r2SCAN+rVV10 shifted to the HSE06 gap predicts that TlCaTeBr (space group R3m) has a direct absorption onset at α = 1 μm⁻¹ of 3.18 eV, a theoretical E_onset − Eg of 0.37 eV, a direct absorption onset at α = 10 μm⁻¹ of 3.51 eV, a 589 nm absorption coefficient due to k-conserving transitions of 0.00 per μm and an ideal PCE at 0.5 μm absorber thickness (direct transitions only) of 3.1 %.
r2SCAN gives LaYRhGe (space group Amm2) a plasma frequency ωp of 2.81 eV, a √⟨v_F²⟩ of 3.39 ×10⁵ m/s, a ρ·λ of 22.5 ×10⁻¹⁶ Ω m², a lowest free-carrier plasma energy of 2.29 eV, a maximum plasma frequency of 3.26 eV and a ρ0λ along the best axis of 17.2 ×10⁻¹⁶ Ω m².
r2SCAN+rVV10 gives Sr3AsN (space group Imma) a valence-band separation Ev1 − Ev2 of 0.00 eV.
r2SCAN gives Pd8In2Bi intermetallic (space group P4/mmm) an optical dielectric constant (real part, 633 nm) of -11 and a dielectric loss factor ε″ at 633 nm wavelength of 23.
r2SCAN + spin-orbit coupling predicts that the rubidium yttrium magnesium telluride RbYMgTe3 (space group Cmcm) has a spin splitting of the valence band of 0.00 meV, a spin-splitting parameter α of the valence band of 0.00 eV Å, a conduction band spin-splitting energy of 0.00 meV and a conduction-band spin-splitting coefficient α of 0.00 eV Å.
r2SCAN predicts that CaNbF7 (space group P21/m) has a conduction-band density-of-states effective mass of 17 m₀, a conduction band effective density of states Nc at 300 K of 1.7e+21 cm^-3, an energy offset of the second conduction band from the first of 0.00 eV, a valence-band hole effective mass of 4.9 m₀, a DOS effective mass m*_DOS (holes) of 5.6 m₀ and a Nv at 300 K of 3.4e+20 cm^-3.
r2SCAN gives TaMoPt2 (space group I4/mmm) an average Bader volume of Ta of 12.7 Å3, an average Bader volume of Mo of 14.0 Å3 and an average Bader volume of Pt of 17.9 Å3.
r2SCAN predicts that SrAg2Zn3 intermetallic (space group P6/mmm) has a 4d orbital population per Ag atom (occupied states) of 9.9, a centre of gravity of the occupied Ag 4d states with respect to the Fermi energy of -5.29 eV, a 3d orbital population per Zn atom (occupied states) of 10 and a centre of gravity of the occupied Zn 3d states with respect to the Fermi energy of -7.53 eV.
r2SCAN predicts that the barium copper zinc phosphide Ba3Cu2Zn2P4 (space group P-3m1) has a ρλ along the worst axis of 675 ×10⁻¹⁶ Ω m².
r2SCAN predicts that Sc4Co3Pt intermetallic (space group Pmmm) has a color coordinate L* of 73, a CIE a* of 5, a b* (CIELAB color) of -3 and a C* of 6.
r2SCAN gives the sodium chromium vanadium selenide Na4Cr3VSe8 (space group R-3m) a net magnetization of 0.69 Bohr magnetons per atom.
r2SCAN predicts that Ge7Si25 (space group P1) has a shear modulus G of 66.4 GPa, an E of 160 GPa, a negative ratio of transverse to axial strain of 0.21, a crystallographic density Dx of 3.04 g/cm³, a bulk modulus of 91.5 GPa and a Ranganathan–Ostoja-Starzewski anisotropy index of 0.24.
r2SCAN gives Sr2Pt2Sn (space group Immm) a reflection dip wavelength λ_dip of 480 nm and a R at the reflectance dip of 42 %.
r2SCAN + spin-orbit coupling predicts that AlGePo (space group R-3m) has a spin splitting of the valence band of 0.00 meV, a spin-splitting parameter α of the valence band of 0.00 eV Å, a conduction band spin-splitting energy of 0.00 meV and a conduction-band spin-splitting coefficient α of 0.00 eV Å.
r2SCAN+rVV10 predicts that the thallium lanthanum samarium telluride Tl3LaSm2Te6 (space group C2/m) has a 6s orbital population per Tl atom (occupied states) of 1.9, a centroid of the occupied Tl 6s PDOS (E_VBM = 0) of -5.20 eV, a 6p orbital population per Tl atom (occupied states) of 1.0, a 5d orbital population per La atom (occupied states) of 1.8, a 4f orbital population per La atom (occupied states) of 0.2 and a centroid of the occupied La 4f PDOS (E_VBM = 0) of -1.76 eV.
r2SCAN gives Ti3PN2 (space group P6_3/mmc) a phosphorus electric field gradient (Vzz) of -3.18 ×10²¹ V/m², a P-site field-gradient asymmetry parameter of 0.00, a nitrogen electric field gradient (Vzz) of -0.10 ×10²¹ V/m², a N-site field-gradient asymmetry parameter of 0.00, a size of the N NMR quadrupolar coupling CQ of 0.051 MHz and a highest-frequency N NQR line of 0.038 MHz.